According to r2SCAN, V17S32 (C2/m) has a V/N of 18.1 Å3/atom.

According to r2SCAN+rVV10, the (111) Sc₃TiRh₄BiTe₃ surface (P4̄3m, No. 215) (remark: may be polar) has a surface formation energy of 1.69 J m⁻².